## monoclinic Cu1 Ni1 Zr2 (P21/m)
DFT-LDA results
calculated VBM–CBM gap: 0.00 eV

## triclinic ordered CuGa0.75Al0.25Se2 (P1), v_Se⁰ center (site 4 of 8), 32-atom cell, μi = μi(pure element)
HSE results
remark: doubtful: it includes the strain energy of another functional's geometry
ΔEf: 3.03 eV

## MnP-type platinum silicide, Sc_Pt center, 1 of 16 replaced
PET-MAD-S 1.6 (machine-learned potential) results
ΔE_sub: 0.78 eV

## rhombohedral In4 Mg1 Ni2 (R-3m), (10-11) facet, 3.7 Å slab
r²SCAN results
remark: doubtful
density of states within about 0.2 eV of the Fermi energy: 0.534 states/eV per atom